{"formula": "Ge₃As₂P", "sg": "#12", "case": "2D sheet, 2L", "xc": "r2SCAN+rVV10", "ionization energy [eV]": 5.2}
{"formula": "WMo₃Se₄Te₄", "sg": "#8", "case": "2D sheet, thickness 1 layer", "xc": "LDA", "remark": "doubtful", "ionization energy [eV]": 5.7}
{"formula": "magnesium molybdate (MgMoO₄)", "sg": "#15", "case": "2D sheet, 2L", "xc": "HISS", "ionization energy [eV]": 10.0}
{"formula": "Sr₂ZnPBi (010)", "sg": "#11", "case": "4.5-Å-thick slab", "xc": "r2SCAN", "ionization energy [eV]": 4.1}
{"formula": "Cd3HgS2Se2", "sg": "R3m", "case": "(11-20) surface, 8.4 Å film", "xc": "HSE06", "ionization energy [eV]": 6.3}
{"formula": "CuBSSe", "sg": "Cc", "case": "(010) surface, 7.2 Å film", "xc": "HSE06", "ionization energy [eV]": 5.8}
{"formula": "Ca4MgTe5", "sg": "R-3m", "case": "(11-20) surface, 8.8 Å film", "xc": "r2SCAN", "ionization energy [eV]": 4.7}
{"formula": "CaPS₃", "case": "neutral vacancy on the calcium sublattice in a sheet, simulation box of 40 atoms", "xc": "HSE06", "remark": "doubtful", "ionization energy [eV]": 7.3}
{"formula": "Cd5Se4Te", "sg": "I-4", "case": "(100) surface, 9.7 Å film", "xc": "r2SCAN", "ionization energy [eV]": 5.7}
{"formula": "Pb3S2I2", "sg": "C2/m", "case": "(110) surface, 12.3 Å film", "xc": "WC", "ionization energy [eV]": 5.5}
{"formula": "In₃Al₂N₂P₃ (112̄0)", "sg": "#160", "case": "3.8-Å-thick slab", "xc": "PBEsol", "ionization energy [eV]": 5.6}
{"formula": "SnFBr", "sg": "#11", "case": "2D sheet, 2L", "xc": "r2SCAN+rVV10", "remark": "doubtful: the cells may differ in a second way, such as a distortion that only some of them made, so their differences needn't come from the stated change", "ionization energy [eV]": 5.8}
{"formula": "Pb₄SnSe₂Te₃ (010)", "sg": "#8", "case": "8.9-Å-thick slab", "xc": "r2SCAN", "ionization energy [eV]": 4.8}
{"formula": "MgCdS2", "sg": "P-4m2", "case": "(100) surface, 18.3 Å film", "xc": "HLE17", "ionization energy [eV]": 7.5}
{"formula": "In₂GaAlSe₆ (010)", "sg": "#15", "case": "8.2-Å-thick slab", "xc": "HLE16", "ionization energy [eV]": 6.9}
{"formula": "wolframite-type scandium orthoniobate (110)", "case": "3.7-Å-thick slab", "xc": "r2SCAN", "ionization energy [eV]": 7.3}